Calculated properties

Ga2Al4O9 (P-3c1), temperature: 300, carriers: holes, doping: 19
functional: r2SCAN's bands with HSE06's correction to the gap (with spin-orbit coupling)
bandgap calculated with spin–orbit coupling (SOC): 6.60 eV

GaPH2Br2 (C2221)
functional: r²SCAN
atomic volume: 24.5 Å³ per atom

LiSrN (P42/mmc), temperature: 300, bands: hse06, carriers: holes, doping: 19
functional: perturbation theory (r2SCAN)
high-frequency dielectric constant used as input to AMSET: 5.8

ScTiGe (I4/mmm)
functional: r²SCAN
net magnetization: 0.54 μ_B/atom

Ge9N8Se2S4 (Pma2)
functional: HSE
calculated E_g: 3.12 eV

molybdenum mononitride (MoN) (P63/mmc)
functional: GGA-PBEsol
300 K nanowire resistivity for a square cross section 8 nm on a side: 16.9 μΩ cm

Li2Hg3PbBi4 (Pmmm)
functional: r2SCAN+rVV10
formation energy from the elements: -0.13 eV/atom

CaMgPd (Pnma)
functional: r²SCAN
flat-surface solar absorptance: 30 %
localized surface plasmon resonance quality factor −ε_1/ε_2 at 633 nm: 1.24
reflectivity at 633 nm: 74 %
T_vis (daylight, 10 nm thick film): 40 %